Calculated properties

| formula | symmetry | case | theory | remark | result |
|---|---|---|---|---|---|
| organosilica glass (SiCOH) with Si:CH3 = 3:1 (model composition Si30C10O55H30) | - | one N2 molecule, at the migration bottleneck of one glass model, centred 2.17 Å from the nearest atom before gas insertion, tightest contact 2.44 Å from guest N to host H | PBE0-D3(BJ) on r²SCAN+rVV10 geometries | not checked against measurements; the glass is a bond-switching model; what the saddle joins is unconfirmed; the barrier is only a lower bound for its path | overall permeation barrier along the optimal minimum-energy path (MEP) through the glass, referenced to the isolated gas species 0.48 eV; Ea for diffusion (highest transition state on the easiest route through the glass vs. the most stable site) 0.76 eV |
| gaseous Zn(O2CH)2 | - | name: bis(formato)zinc | ωB97X-D3(BJ) | - | charge on the Zn atom from Hirshfeld population analysis (HPA) 0.67 e; Hirshfeld charge on each formato ligand -0.33 e |
| amorphous Si3N4 with 4.3 NH2 and 4.3 NH per 100 Å² of surface | - | reaction [C2H2N3]* + Mo(CO)6 → [C2H2N3]Mo(CO)5* + CO at a full inhibitor layer of 1,2,4-triazole (bound by triazole + NH2* → C2H2N3* + NH3; 3.4 per nm²), A = 1.16 nm² per cell | r²SCAN+rVV10 | not checked against measurements; its edge-sharing tetrahedra may be unusually reactive; one patch of a glass that a learned potential made; the slab has a lower form | transition-state energy referenced to the reactants at infinite separation 0.64 eV; activation barrier from the adsorbed state 1.30 eV; final-state energy with products adsorbed, relative to reactants at infinite separation -0.03 eV; net reaction energy with reactants and products at infinite separation 0.15 eV |
| (N2)_i in low-density a-InGaZnO4 (ρ = 5.24 g cm⁻³) | - | adjacent to a void, where the charge 0 state is an N2 molecule with one N bound to Zn (2.26 Å) and one bound to no metal, Fermi energy at the conduction band edge, relative to gaseous N2 | HSE06 hybrid DFT | a learned potential made the glass; not checked against measurements; without dispersion; one site in one model | E_f (q = 0) 0.21 eV |
| (2×2) phase of fcc-site O on Ir(111) at 1/4 ML coverage | - | C atom (bonded to 3 H and Si; C-Si 1.86 Å; one of 3 alike) of intact adsorbed SiMe4, surface concentration Γ = 0.98 nm⁻² | PBEsol ΔSCF on r²SCAN+rVV10 geometries | not checked against measurements; the hole is probably overscreened in this small cell | core-level C 1s binding-energy shift (relative to C bonded to 3 H and Si in gaseous SiMe4, after adding the adsorbate-free surface's work function) -0.51 eV |
| breaking of the silicon-silicon bond in Si(SiH3)(OH)2-SiH3 (a molecular model of silicon) by NH3 under aqueous conditions | - | associative attack at 1 molar etchant, with 3 more water molecules included explicitly | DLPNO-CCSD(T)/CBS//B3LYP-D4 plus ωB97M-V/SMD solvation | this method missed its lab check | Δ‡G at 25 °C (greatest increase from the reactants or any preceding local minimum) 101.3 kJ/mol; log10 of the Eyring rate constant per bond (s⁻¹) at 25 °C and 1 M etchant -5.0 |
| inner-sphere complexation of [SnCl2(H2O)4]²⁺ with Cl⁻ in water to give [SnCl3(H2O)3]⁺ and H2O | - | - | r²SCAN-D4/SMD//B3LYP-D4 with 12 explicit outer waters | the same calculation in ωB97M-V/SMD missed its lab check; the method's mean absolute error on like measurements is 1.9 log units | base-10 logarithm of the binding constant K at 25 °C 2.8 |
| an isolated pair of neutral Al and In atoms | - | lowest electronic state found, relative to the separate atoms | scalar-relativistic PBE0 | not checked against measurements | two-body interaction energy at 1.1 Å separation 68.50 eV; two-body interaction energy at 1.2 Å separation 45.07 eV; two-body interaction energy at 1.3 Å separation 30.30 eV; two-body interaction energy at 1.4 Å separation 20.62 eV; two-body interaction energy at 1.5 Å separation 14.04 eV; two-body interaction energy at 1.6 Å separation 9.432 eV |
| gaseous Rh(EtCp)(C2H4) | - | name: (ethylcyclopentadienyl)(ethylene)rhodium | PBE0-D3(BJ)//ωB97X-D3(BJ) | not checked against measurements | vertical ionization energy 6.69 eV; adiabatic ionisation potential (AIP) 6.40 eV; EA_v 0.55 eV; adiabatic electron affinity (EA_a) 0.96 eV; negative-ion vertical detachment energy 1.40 eV |
| α-cristobalite SiO2(101) surface with 4.9 single silanol groups per nm² | - | O atom (in C4H10AlO4; bonded to C and O) of the adsorbed product of the step O-AlMe(OiPr)* + O3 → O-AlMe(OCMe2-OOOH)* (earlier: AlMe2(OiPr) monomer binds at O-H and loses Me as CH4), surface concentration Γ = 0.61 nm⁻² | PBEsol ΔSCF on r²SCAN+rVV10 geometries | its lab check passed, but had no case like this; the product may have lower forms | O 1s binding energy (referenced to the vacuum level of the adsorbate-free surface, calibrated to one measured line) 538.70 eV; binding energy offset of the oxygen 1s photoemission peak from the substrate's own peak 0.76 eV |
| single Ru adatom on a pseudomorphic Pd monolayer on Ru(0001) | - | - | transition-state theory on r²SCAN+rVV10 | not checked against measurements; the added element's arrangement is assumed; only a scale, as the barrier is under 3 kT | hopping rate per path in the easiest direction at 250 °C 1.9e+11 s⁻¹; hopping rate per path in the easiest direction at 400 °C 3.1e+11 s⁻¹ |
| EtOH adsorbed on Si(100)-(2×1), with one OH and one H on each dimer, and every OH on the same side of the row | - | molecular adsorbate, areal density 0.85 nm⁻² | RPA+rSE@PBEsol//r²SCAN+rVV10 | not checked against measurements | adsorption energy (negative if bound) -0.81 eV |
| body-centered cubic molybdenum | - | substitutional Cu impurity (Cu_Mo) | r2SCAN meta-GGA | the same calculation in PBEsol missed its lab check | relaxation volume ΔV_rel -3.2 Å3; rate of change of formation energy with (110) in-plane biaxial tensile strain 61 meV/%; strain coefficient of the formation energy for uniaxial stress along [100], tension positive 28 meV/% |
| pristine RuAl (110) facet | - | surface Ru atom (bonded to 6 Al and 4 Ru, and to S of the adsorbate; 0.1 Å above the adsorbate-free surface's top heavy atom; one of 2 alike) beside intact adsorbed EtSH, surface concentration Γ = 1.00 nm⁻² | r²SCAN on r²SCAN+rVV10 geometries | at best metastable, as a reacted form is lower | ground-state QTAIM charge of Ru -1.53 e; final-state partial charge on Ru from Bader analysis, including the charge of the core hole -1.41 e |
| β-Ga2O3 | C2/m | Mg on Ga's site next to interstitial H, charge +1, spin 1/2, on the Ga site with 6 O at a mean 2.00 Å, about C1 symmetry, nucleus: Ga with 4 O at 1.80 to 1.92 Å, 1.92 Å from the atom with the most spin | PBEsol on HSE06 geometries | the isotropic part lacks core polarization | isotropic hyperfine parameter a(⁶⁹Ga) -59.4 MHz; ⁶⁹Ga anisotropic hyperfine parameter b (A∥ = a + 2b) 1.95 MHz |
| polar orthorhombic (Pca21) ZrO2 with Sc on 12.5% of the cation sites and Nb on 12.5% of the cation sites | - | stress-free, one quasi-random Zr24Sc4Nb4O64 cell, uniform polarization reversal through the tetragonal structure | r²SCAN+rVV10 | - | volume per cation at the transition state 33.56 Å3; computed VBM–CBM gap (at the transition state) 3.65 eV |
| amorphous In-Ga-Zn oxide (In:Ga:Zn = 2:1:1) | - | H atom (neighbours In at 1.91 Å (which has 5 O), In at 2.14 Å (5 O), In at 2.41 Å (5 O); nearest O at 2.61 and 2.79 Å) at an O vacancy holding two H (charge 0; as two H on metals; the missing O was bonded to 3 In and 1 Zn; nearest metals In at 2.0 Å, In at 2.2 Å, In at 2.3 Å, Zn at 3.1 Å and Ga at 3.6 Å) | r2SCAN meta-GGA | such values missed their lab check, which had only other elements; a learned potential made the glass | ²H quadrupole coupling C_Q (eQV_zz/h) 0.026 MHz; asymmetry parameter of the nuclear quadrupole interaction 0.76 |
| gaseous Mo(OH)Cl5 | - | - | ωB97X-D3(BJ) | - | electric dipole magnitude 1.79 D |
| HfO2 | Pca21 | interstitial Al, in the lowest form on its migration path | HSE06 hybrid DFT | not checked against measurements | relaxation volume at charge +1, Fermi level at the top of the valence band 11.3 Å3; charge-state +1 relaxation volume, Fermi level pinned to the conduction band edge 12.7 Å3 |
| amorphous Al2O3 with 7.2×10¹⁴ OH/cm² | - | inhibitor layer of HCOOH (bound by HCOOH + OH* → CHO2* + H2O), 0.9 molecules per nm² in a 1.11 nm² surface cell | r²SCAN+rVV10 | one patch of a glass that a learned potential made; sensitive to the site; the slab has a lower form | mean d(O-Al) of the bonds to the surface 1.81 Å; mean Bader charge of the largest adsorbed fragment of a molecule -0.86 e; shift in the slab cell's dipole moment on inhibitor coverage, relative to the uninhibited surface (positive end towards vacuum counted as positive) 0.13 e Å |
| [Cu(OH)4]- (solvent: water) | - | square-planar coordination, spin singlet | ωB97M-V/SMD//B3LYP-D4 with no outer waters | - | WBO(Cu–OH) 0.38 |
| CoH(PF3) on Co/Si-terminated CoSi(100) | - | - | rev-vdW-DF2 | - | closest Co(ads)–Si(surf) contact 2.20 Å; shortest Co_ads–Co_surf distance 2.51 Å; closest H(ads)–Co(surf) contact 1.65 Å; length of the Co–P bond in the adsorbed state 2.05 Å; longest fluorine-phosphorus bond length in the adsorbate 1.60 Å; length of the Co–H bond in the adsorbed state 1.67 Å |
| H-transfer step HCOOH(ad) + hfac(ad) → HCOO(ad) + hfacH(ad) on the (111) facet of Rh | - | Hhfac: hexafluoroacetylacetone (enol), hfac: hexafluoroacetylacetonate | r²SCAN+rVV10//rev-vdW-DF2 | the same calculation in rev-vdW-DF2 missed its lab check; a lower minimum lies just before the saddle; the slab's lower magnetic state isn't used; the top lies below the separated reactants or products | activation barrier with respect to the separately adsorbed reactants -0.08 eV |
| monoclinic Hf0.75Zr0.25O2 (P21/c) with uncompensated O vacancies on 3.12% of O sites | - | σ = 0, single SQS configuration, Hf24Zr8O62 | r2SCAN meta-GGA | not checked against measurements | min(apc, bpc, cpc) 5.118 Å; intermediate pseudo-cubic cell parameter 5.194 Å; longest pseudocubic lattice constant 5.287 Å |
| CaPtIn | Pnma | r2SCAN structure, axes b < a < c | HSE06 + Boltzmann transport with a constant mean free path | the same calculation in r2SCAN missed its lab check; so anisotropic that a polycrystal's value can lie far from the mean | ordinary Hall effect (OHE) coefficient in a weak a-axis magnetic field at 295 K (negative for electrons) 3.32 ×10⁻¹⁰ m³/C; low-field ordinary Hall constant at 295 K for a field applied along the b direction (positive if hole-like) -2.20 ×10⁻¹⁰ m³/C; low-field ordinary Hall coeff. (295 K, B ∥ c, n-type negative) 2.54 ×10⁻¹⁰ m³/C; orientationally averaged weak-field ordinary Hall coefficient at 295 K 1.22 ×10⁻¹⁰ m³/C |
| Mo vacancy in a stack of amorphous Al2O3 between Mo(110) electrodes with 6.2 more O per nm² | - | at a depth of 4.4 Å into the electrode from interface 1, bonded to 14 Mo, 8.9×10¹³ cm⁻² | r2SCAN meta-GGA | one site in one model; only its sign was checked against measurements | change in n-type Schottky barrier height, ΔSBH_n (positive with rising EWF) 0.01 eV |
| wz-GaN with a cation-site Lu concentration of 33.3% | - | (0001) film, +3% epitaxial strain, one Ga32Lu16N48 SQS supercell | r2SCAN meta-GGA | not checked against measurements | electromechanical coupling factor kt² 19.0 % |
| SiH3N(CH3)2 adsorbed on Si-terminated ZrSi2(021) (axes c < a < b) | - | - | r²SCAN+rVV10//rev-vdW-DF2 | the same calculation in rev-vdW-DF2 missed its lab check | adsorption energy E_ads (negative = bound) -1.22 eV; formation energy referenced to gas-phase CH4, NH3, SiH4 and H2 0.63 eV |
| gaseous YCp2(OEt) | - | - | PBE0-D3(BJ) | - | shortest Y-C distance, centre to ligand 2.635 Å; longest Y-C bond length, centre to ligand 2.666 Å; r(Y-O) between the central atom and the ligand 2.015 Å; q(Y) of the central atom, IAO 1.30 e; q_Bader(Y), central atom 2.04 e |
| amorphous MoO3 with 4.1 OH/nm² (model of the native oxide on Mo) | - | MoO2Cl2 adsorbed on a full inhibitor layer of aniline (bound by aniline + OH* → C6H6N* + H2O; 2.7 per nm²), less one molecule per cell,, 1.46 nm² slab cell, gas phase at 10 Pa | transition-state theory on HSE06-D3(BJ)//r²SCAN+rVV10 | not checked against measurements; a structure isn't fully relaxed; one patch of a glass that a learned potential made; with estimated vibrations | log10(θ) at adsorption-desorption equilibrium for the intact molecule, 400 °C, reactions ignored -4.7 |
| hafnium | P63/mmc, hexagonal | 1/3[-12-10](10-11) slip | r2SCAN meta-GGA | - | slip vector magnitude 3.198 Å |
| polar orthorhombic (Pca21) ZrO2 with Y on 12.5% of the cation sites and Mo on 6.25% of the cation sites | - | stress-free, one quasi-random Zr26Y4Mo2O64 cell | r2SCAN meta-GGA | not checked against measurements | ε∞ (mean) 5.06 |